Calculated properties

We ran r²SCAN+rVV10 on RbCrSnS4 (Pm) and found that its magnetic moment is 0.00 μB/atom.

We ran r²SCAN+rVV10 on SrPd2F6 (C2/m) and found that its hole density of states mass is 21 m_e, its effective density of valence states at 300 K is 2.4e+21 per cm³ and its distance to the next valence band is 0.00 eV.

We ran r2SCAN on CsCr5S8 (C2/m) and found that its largest spin moment within a sphere is 2.75 μB.

We ran r²SCAN+U on Ca3Mn2V3O12 (Ia-3d) and found that its magnetisation is 0.52 T and its spin polarisation at Fermi level is 100 %.

When RbEuZrF7 (Cmcm) is calculated with r2SCAN, the volume is 18.0 Å³/atom.

When MnSb2O6 (P321) is calculated with r²SCAN+U shifted to the HSE06 gap, the calculated onset above band gap is 1.05 eV, the onset of direct absorption at 10 per μm is 4.14 eV, the direct absorption at 589 nm is 0.022 per μm and the efficiency of an ideal solar cell 0.5 μm thick by direct absorption is 6.0 %.

We ran r2SCAN on Rh2Zn3Ga2 (C2/m) and found that its resistivity times mean free path along worst axis is 27.6 ×10⁻¹⁶ Ω m².

When Au8ZnAl2 (C2/m) is calculated with r2SCAN, the resistivity times mean free path along worst axis is 18.0 ×10⁻¹⁶ Ω m².

We ran r²SCAN+U on Sr2Pb2ErCu3O8 (P4/mmm) and found that its net moment without 4f moments is 0.00 μB per formula unit.

When K2Na2Sb2F10·3H2O (Cmcm) is calculated with r2SCAN, the hole mass (along b) is 8.8 m_e, the hole mass (along c) is 8.8 m_e and the hole mass (along a) is 9.5 m_e.

We ran r2SCAN on Sc2RhGe (P21/m) and found that its resistivity times mean free path along worst axis is 52.0 ×10⁻¹⁶ Ω m².

We ran r2SCAN on Y7Pt2S2 (Imm2) and found that its mean interband ε2 from 800 to 2500 nm is 26.

When Ba3Pd2Ga9 (Immm) is calculated with r2SCAN, the permittivity at 633 nm (ε1) is -2.8 and the permittivity at 633 nm (ε2) is 24.

We ran r2SCAN on Hf4Bi3 (I-43d) and found that its shear modulus is 52.2 GPa, its Young's modulus is 133 GPa, its Poisson ratio is 0.28, its density is 13.3 g/cm³, its hydrostatic bulk modulus is 99.3 GPa and its universal anisotropy index is 0.34.

We ran HSE06 on Cu2NiSn (P4/mmm) and found that its calculated band gap is 0.00 eV.

We ran r2SCAN on ScAgGe (P-6m2) and found that its interband ε2 (3 eV) is 19 and its interband ε2 (5 eV) is 8.1.

When Y2Pt6Si (C2/m) is calculated with r2SCAN, the states at the Fermi level per eV per atom of its element (Y 4d) is 0.28, the states at the Fermi level per eV per atom of its element (Pt 5d) is 0.22 and the states at the Fermi level per eV per atom of its element (Si 3p) is 0.26.

We ran r2SCAN on Li3Ce2NpSe6 (C2/m) and found that its electron effective mass is 1.20 m_e.

When CuZn4Al (Fmmm) is calculated with r2SCAN, the absorption of a small sphere in water (400 to 700 nm) is 7.8 μm²/μm³ and the absorption of a small sphere in water (700 to 1350 nm) is 2.6 μm²/μm³.

When InGaBi (P21/m) is calculated with r²SCAN+rVV10, the density is 8.41 g/cm³.

When PdPt6B3 (P1) is calculated with r2SCAN, the interband ε2 (3 eV) is 15 and the interband ε2 (5 eV) is 8.2.

When TlAg3Br2Cl6 (C2/m) is calculated with r²SCAN+rVV10, the electrons per atom (filled shells, Tl 6s) is 1.1, the band centre from the Fermi level (filled shells, Tl 6s) is -6.79 eV, the electrons per atom (filled shells, Tl 6p) is 1.3, the electrons per atom (filled shells, Ag 4d) is 9.7, the band centre from the Fermi level (filled shells, Ag 4d) is -3.07 eV and the electrons per atom (filled shells, Br 4p) is 5.4.

We ran r²SCAN+rVV10 on Y4CTe2 (C2/m) and found that its elastic constant (C46) is 4.0 GPa.

When MnSi(BO3)2 (R-3) is calculated with r²SCAN+U, the largest spin moment within a sphere is 4.35 μB.